DFT results

bare Mo(110), reaction [C6H5N]H* + ZnEt2 → [C6H5N]ZnEt* + C2H6 (ZnEt2 = diethylzinc) at a full inhibitor layer of aniline (bound by aniline → C6H6N* + ½ H2; 2.6 per nm²), 1.54 nm² cell by rev-vdW-DF2//r2SCAN+rVV10 (remark: not checked against measurements; its electronic state is in doubt) → activation barrier from the adsorbed state 1.53 eV, ΔE, separated reactants → adsorbed products -1.05 eV, reaction energy from the separated reactants to the separated products -0.82 eV
elemental silicon, substitutional copper ($\mathrm{Cu_{Si}}$), charge -2, spin 1/2, about Cs symmetry, nucleus: Si with 4 Si at 2.36 Å, 7.54 Å from the atom with the most spin, mean of 2 alike by r2SCAN on HSE06 geometries (remark: the isotropic part lacks core polarization) → isotropic hyperfine constant a(²⁹Si) -20.1 MHz, anisotropic ²⁹Si hyperfine constant b (A∥ = a + 2b) -2.47 MHz
cleavage of the Ge-H bond in GeH(GeH$_3$)(OH)-H (Ge cluster model) by aqueous HF$_2$⁻, 3 further explicit waters, etchant at 1 mol/L, direct path with no adduct by r2SCAN-D4/SMD//B3LYP-D4 (remark: this method missed its lab check) → free energy of the pre-reaction complex with respect to the isolated reactants at 25 °C 14.3 kJ/mol, relative Gibbs free energy of the TS for Ge–F formation, Ge–H cleavage and H transfer at 25 °C (separated reactants = 0) 99.3 kJ/mol, Gibbs energy ΔG of the post-reactive complex relative to the reactants at infinite separation (25 °C) -12.5 kJ/mol
nickel monoaluminide (space group Pm$\bar{3}$m), vacancy-assisted germanium migration, on Al's site, paired with a vacancy of Al by r2SCAN → QTAIM (Bader) net atomic charge of Ge at the saddle point -0.08 e, magnetic moment of Ge at the transition state 0.0 Bohr magnetons, relaxation volume at the saddle point 0.3 Å3, nearest germanium-nickel distance at the transition state 2.41 angstrom, nearest germanium-aluminum distance at the transition state 2.87 angstrom
interstitial N at the coincidence interface of tetragonal MoSi2(110) with Ti(0001), one solute atom per 0.71 nm², matched at 4:9 surface cells, rotated by 0.1°, Ti strained by 2.8% and 2.5% by RPBE (remark: the same calculation in r2SCAN missed its lab check; an idealized interface, with no sites tried inside the Ti; the conductor would break within itself first) → Rice-Wang change in cleavage work per impurity atom (negative when embrittling), impurity left on the Ti side of the cleaved interface -0.75 eV
non-crystalline In–Ga–Zn oxide with [In]:[Ga]:[Zn] = 3:1:1, O atom (bonded to 1 In, 2 Ga and 1 Zn; to 2 Ga and 1 Zn without the defect; 2.73 Å from the defect) at an O vacancy holding one H (charge -1; as H on metal; the missing O was bonded to 2 In and 1 Ga; nearest metals Ga at 1.9 Å, In at 2.2 Å, In at 2.5 Å, In at 3.5 Å and In at 3.7 Å) by r2SCAN (remark: such values missed their lab check; a learned potential made the glass; it may ionize in a larger cell; metals trap two of the electrons, and in HSE06 such forms are almost never as stable as charge +1; the sign means little, as η is near 1) → nuclear quadrupole coupling constant C_Q of ¹⁷O 1.20 MHz, asymmetry parameter η of the electric field gradient tensor 0.97
isolated system of one neutral neon atom and one neutral palladium atom, lowest electronic state found, relative to the separate atoms by scalar-relativistic MP2 (remark: not checked against measurements) → pair potential V(r) at r = 0.6 Å 501.7 eV, pair potential V(r) at r = 0.7 Å 294.1 eV, pair potential V(r) at r = 0.8 Å 180.7 eV, pair potential V(r) at r = 0.9 Å 114.4 eV, pair potential V(r) at r = 1 Å 72.77 eV, pair potential V(r) at r = 1.1 Å 46.02 eV
Pd$_3$Tl$_2$Se$_2$ (space group R$\bar{3}$m), r2SCAN structure by PBEsol + Boltzmann transport with a constant mean free path (remark: not checked against measurements) → transverse orbital magnetoresistance Δρ/ρ at Bλ = 100 T nm (averaged over three axes) 2.7 %, transverse orbital magnetoresistance Δρ/ρ at Bλ = 1000 T nm (averaged over three axes) 72 %, longitudinal orbital MR (three-axis average, field × mean free path = 100 T nm) 1.3 %, longitudinal orbital MR (three-axis average, field × mean free path = 1000 T nm) 28 %
β-trisilicon tetranitride, substitutional yttrium impurity at the silicon site ($\mathrm{Y_{Si}}$), charge -2, spin 1/2, about Cs symmetry, nucleus: Si with 4 N at 1.72 to 1.73 Å, 7.39 Å from the atom with the most spin by PBEsol on HSE06 geometries (remark: this charge is never the stable one; the isotropic part lacks core polarization) → isotropic hyperfine constant a(²⁹Si) -14.7 MHz, anisotropic ²⁹Si hyperfine constant b (A∥ = a + 2b) -0.62 MHz
amorphous In-Zn mixed oxide with a molar In-to-Zn ratio of 1:3, O atom (bonded to 3 In and 1 Zn at 1.93 to 2.33 Å), defect-free, quenched sample 3 by r2SCAN with semicore states (remark: such values missed their lab check; a learned potential made the glass; the sign means little, as η is near 1) → nuclear quadrupole coupling constant C_Q of ¹⁷O 3.41 MHz
SiClN(CH$_3$)$_2$ on the Ru/Si-terminated CsCl-type RuSi(110) surface by rev-vdW-DF2 (remark: this method missed its lab check) → formation energy with respect to gaseous CH$_4$, NH$_3$, SiH$_4$, HCl and H$_2$ -0.99 eV
wurtzite GaN with Er on 33.3% of the cation sites, stress-free, one quasi-random Ga32Er16N48 cell by r2SCAN+rVV10 → volume per cation 26.19 Å3, unit-cell c/a ratio 1.563, mean wurtzite internal parameter u 0.3887
an isolated pair of neutral Si and Lu atoms, lowest electronic state found, classical scattering by the repulsive part of the potential, by centre-of-mass energy by scalar-relativistic r2SCAN (remark: not checked against measurements) → momentum-transfer cross section at 100 eV 3.91 Å², momentum-transfer cross section at 300 eV 2.38 Å², momentum-transfer cross section at 1000 eV 1.22 Å², momentum-transfer cross section at 3000 eV 0.619 Å²
amorphous In-Ga-Zn oxide (In:Ga:Zn = 1:2:1), O atom (bonded to 2 In, 1 Ga and 1 Zn at 1.92 to 2.29 Å), defect-free, quenched sample 4 by r2SCAN with semicore states (remark: such values missed their lab check; a learned potential made the glass) → nuclear quadrupole coupling constant C_Q of ¹⁷O 2.70 MHz
NHNH adsorbed on Ru(0001) precovered with 11.8 O per nm², 1.02 nm² cell by optB88-vdW//rev-vdW-DF2 (remark: the same calculation in rev-vdW-DF2 missed its lab check on clean surfaces) → adsorption energy E$_{ads}$ (negative = bound) -1.36 eV, change in adsorption energy relative to the clean surface (positive = weaker binding) 1.14 eV
peroxide defect formed by hole self-trapping (charge state +2) in amorphous In-Ga-Zn-O (In:Ga:Zn = 1:4:1), on atoms within a few Å of an O site at the top of the valence band, originally bonded to Ga at 1.84 Å, Zn at 2.04 Å, Ga at 2.18 Å, In at 2.27 Å by DD-PBE0 (remark: a learned potential made the glass; not checked against measurements, and a related check on crystals missed; a single hole may be bound too weakly; one site in one model; includes a lasting rearrangement of the glass) → effective two-electron correlation energy (U_eff) -0.30 eV
4H-carborundum, nitrogen-titanium pair ($\mathrm{N_{i}}$–$\mathrm{Ti_{Si}}$), 4H polytype, charge -1, Cs symmetry, local vibrational mode: the highest of 4, an asymmetric C-N-Si stretch by HSE06 at r2SCAN's lattice → ν$_{harm}$ 1450 cm^-1
a bilayer of WSSe (Se-W-S from the bottom) on MoSSe (Se-Mo-S from the bottom) sliding from AbA BcB to AbA CaC stacking, sites lettered from the bottom, anions in capitals, strained to a common lattice by LDA (remark: not checked against measurements) → lattice parameter 3.186 angstrom, electrostatic potential step change (top − bottom, in vacuum) 158.7 mV, magnitude of ΔP_2D/2 on switching (out-of-plane dipole per unit area) 0.703 pC/m, E$_{barrier}$ for sliding from AbA CaC 25.58 meV per unit cell, interlayer slip barrier per unit area from the AbA CaC-stacked structure 2.909 meV/Å², sliding barrier (out of AbA BcB stacking) 13.56 meV per unit cell
aqueous [LaF5]²⁻, trigonal bipyramidal, singlet by ωB97M-V/SMD//B3LYP-D4 with no outer waters → minimum lanthanum–fluorine Wiberg bond index 0.44, highest lanthanum–fluorine Wiberg bond order 0.47
non-crystalline In–Ga–Zn oxide with [In]:[Ga]:[Zn] = 1:3:2, Zn atom (bonded to 5 O at 2.00 to 2.12 Å), defect-free, quenched sample 4 by r2SCAN (remark: such values missed their lab check; a learned potential made the glass) → ⁶⁷Zn C_Q -15.3 MHz, asymmetry parameter η of the electric field gradient tensor 0.26
bcc W symmetric tilt GB (Σ = 33, boundary plane (118), rotation axis [1$\bar{1}$0]) by PBEsol (remark: the same calculation in r2SCAN missed its lab check) → grain boundary energy 2.476 J m⁻²
a-SiCN:H with 39 at.% H (modeled as Si$_{36}$N$_{22}$C$_{28}$H$_{54}$), reaction Si-H + H2O → Si-OH + H2 of one molecule with one Si-H bond, at one 1.49 Å bond picked as typical, with the attacked Si bonded to 1 H and 3 C, and the leaving H to 1 Si by r2SCAN+rVV10 (remark: not checked against measurements; the glass is a bond-switching model) → energy of the molecular precursor state relative to the gas-phase molecule plus the empty glass -0.36 eV
amorphous HfO2 with 6.7 OH per nm², C atom (bonded to 2 H and 2 C; one of 4 alike) of intact adsorbed HexSH, coverage 0.84 per nm² by HSE06 ΔSCF on r2SCAN+rVV10 geometries (remark: its lab check passed, but had no case like this; one small patch, and a learned potential made the glass) → C 1s binding energy (referenced to the vacuum level of the adsorbate-free surface, calibrated to one measured line) 289.26 eV
iodine atom replacing sulfur in a free-standing 1T-HfS$_2$ monolayer by r2SCAN+rVV10 (remark: a shallow level, mostly set by the cell's size; depends on the cell's size; such values missed their lab check) → trap level E$_t$ − E$_v$ (+1/0) 1.38 eV, trap depth E$_c$ − E$_t$ (+1/0) 0.25 eV, (+1/0) transition level referenced to vacuum -5.33 eV